amorphous SiO2 with 4.1 Si-CH3 per nm², etch step (*O)2Si(CH3)2 + HCl(g) → (*O)SiCl(CH3)2 + *OH (HCl breaking the Si-O back bond), at the Si that starts bonded to O at 1.64, O at 1.65, C at 1.84 and C at 1.85 Å, whose 1.65 Å bond breaks, 1.45 nm² cell; r2SCAN+rVV10 (remark: may include the release of crowding strain; one patch of a glass that a learned potential made; one site of one small amorphous model; charges from the smooth valence density); sum of the Bader charges of the atoms from the gas phase (products adsorbed): -0.09 e